Computed values

LaAlO3 (amorphous), reaction La-O + HCl → La-Cl + H-O of one molecule with one La-O bond, at one 2.5 Å bond picked for a low transition state, with the attacked La bonded to 6 O, and the leaving O to 1 Al and 3 La at angles of 91°, 111° and 141° to the bond, in the product by r2SCAN+rVV10 (remark: a learned potential made the glass; other bonds change too; the molecule falls apart with no barrier) → Bader charge on La at the site of attack 2.13 e, q_Bader(leaving O) -1.47 e, QTAIM charge of the molecule's Cl atom -0.73 e, Bader charge q(H) of the transferred atom 0.63 e
Cl substituting for Al at the coincidence interface of NiAl(110) with N-terminated wurtzite AlN(000-1), one solute atom per 0.93 nm², matched at 8:11 surface cells, rotated by 12.4°, AlN strained by 3.7% and -2.7% by RPBE (remark: the same calculation in r2SCAN missed its lab check; an idealized interface, with no sites tried inside the AlN; the conductor would break within itself first) → change in Griffith work of interfacial separation per solute atom (Rice-Wang, negative if embrittling), solute on the NiAl fracture surface -2.80 eV
gas-phase ligand exchange Ti(CH3)2Cp2 + BH3 → TiH(CH3)Cp2 + BH2CH3 by transition-state theory with Eckart tunneling on ωB97M-V//ωB97X-D3(BJ) (remark: not checked against measurements; overstated, as the saddle lies below the reactants) → log10 of the high-pressure-limit rate constant (cm³ molecule⁻¹ s⁻¹) at 100 °C -13.8, log10 of the high-pressure-limit rate constant (cm³ molecule⁻¹ s⁻¹) at 200 °C -13.8, log10 of the high-pressure-limit rate constant (cm³ molecule⁻¹ s⁻¹) at 300 °C -13.7, log10 of the high-pressure-limit rate constant (cm³ molecule⁻¹ s⁻¹) at 400 °C -13.7
o-HfO2 (space group Pca21), Hf-site Al, net spin 1 μB at charge 0 and 0 μB at charge -1 by DD-r2SCAN (remark: the same atoms are lower as another defect; such values missed their lab check) → emission linewidth at 0 K for electron capture by the 0 charge state 0.57 eV
dissociation of adsorbed SiH3N(CH3)2 into adsorbed SiH2N(CH3)2 and adsorbed H on the Si-terminated (011) surface of IrSi (b < a < c setting) precovered with 19.1 Ir per nm², 1.57 nm² cell by r2SCAN+rVV10//rev-vdW-DF2 (remark: the same calculation in rev-vdW-DF2 missed its lab check on clean surfaces' barriers; the saddle is mainly another motion than the bond's breaking) → E_a,app (from the gas-phase reactant) -1.75 eV
amorphous indium zinc oxide with an atomic In:Zn ratio of 1:5, O atom (bonded to 4 Zn; 2.96 Å from the defect) at an O vacancy holding two H (charge 0; as two H on metals; the missing O was bonded to 2 In and 2 Zn; nearest metals Zn at 1.9 Å, In at 2.2 Å, In at 2.5 Å, Zn at 2.7 Å and Zn at 3.6 Å) by LAK on r2SCAN geometries (remark: such values missed their lab check; a learned potential made the glass; the sign means little, as η is near 1) → electric quadrupole coupling constant C_Q of the O-17 nucleus 1.15 MHz
amorphous SiO2 on (-201) β-Ga2O3, O atom (bonded to 2 Si at 1.64 to 1.66 Å with an angle of 131°; 5.0 Å from the defect's centre; 1.5 Å into the amorphous SiO2 from the interface) at interstitial H (charge +1; 0.3 Å into the β-Ga2O3 from the interface) in a stack by hybrid DFT (HSE06) (remark: one small model of the interface; a lower structure may be missing) → ground-state IAO charge of O -0.90 e
ZnSe, Se-site P, net spin 0 μB at charge +1 and 1 μB at charge 0 by DD-r2SCAN (remark: one vibration describes it poorly; such barriers missed their lab check, and real ones can be far lower) → ΔE_b for electron capture, q = +1 (classical, from potential energy curves along the configuration coordinate) 0.00 eV
4H-SiC, complex formed by F at an interstitial site and C-site S, 4H polytype, charge -1, on the C site with 4 Si at 1.88 to 1.90 Å by DFT (r2SCAN) (remark: such values missed their lab check; the frozen core may make Si's shifts 10 to 20% too large) → initial-state chemical shift of the silicon 2p binding energy for one atom 1.7 Å from the centre of the defect, referenced to the perfect lattice 0.51 eV, initial-state Si 2p core-level binding-energy shift relative to the perfect crystal, averaged over 2 atoms 2.2 Å from the defect center 0.29 eV, initial-state Si 2p core-level binding-energy shift relative to the perfect crystal, averaged over 2 atoms 2.8 Å from the defect center 0.04 eV, initial-state chemical shift of the silicon 2p binding energy for one atom 3.1 Å from the centre of the defect, referenced to the perfect lattice -0.09 eV, initial-state chemical shift of the silicon 2p binding energy for one atom 3.4 Å from the centre of the defect, referenced to the perfect lattice -0.72 eV, initial-state chemical shift of the silicon 2p binding energy for one atom 4.4 Å from the centre of the defect, referenced to the perfect lattice -0.46 eV
MgO, complex formed by O-site N and Mg-site Al, in its lowest form at each charge by hybrid DFT (HSE06) (remark: the pair may not be bound; the supercell may bias an open shell's anisotropy; not checked against measurements) → lowest (most negative or least positive) strain derivative of the formation energy among defect orientations, (001) biaxial tension, charge state +2, Fermi level at the valence band maximum -57 meV/%, largest (most positive) strain derivative of the formation energy among defect orientations, (001) biaxial tension, charge state +2, Fermi level at the valence band maximum -30 meV/%, lowest slope of formation energy vs. tensile strain among defect orientations, uniaxial stress along [110], charge +2, Fermi level at the valence band maximum -27 meV/%, upper limit over orientations of the formation energy vs. tensile strain slope, uniaxial stress along [110], charge +2, Fermi energy at the valence band edge -14 meV/%
amorphous InGaZnO4 with 6.9 OH/nm², band of the Ga-O stretch of OH bonded to Ga and Mo (one mode per cell) at the reacting site before the step O-H* + O-MoO2Cl* → (O)2MoO2* + HCl (earlier: MoO2Cl2 binds at O-H and loses Cl as HCl), 1.2 nm² cell by rev-vdW-DF2 (remark: one small patch, and a learned potential made the glass) → bond length averaged over the stretching bonds 1.868 angstrom
tetragonal rutile SnO2, Sn-site Ru, charge 0, spin 1, about D2h symmetry, nucleus: Ru with 6 O at 1.98 to 2.01 Å, part of the defect and with the most spin by hybrid DFT (HSE06) (remark: transition-metal guests' couplings missed their lab check; the orbital term is left out, and may be large) → weakest principal component of the ruthenium-101 hyperfine interaction 41.6 MHz, principal ¹⁰¹Ru hyperfine coupling constant (intermediate in magnitude) 99.0 MHz, principal component of the ruthenium-101 hyperfine interaction with the greatest magnitude 99.4 MHz, A_iso,cp(¹⁰¹Ru) 21.9 MHz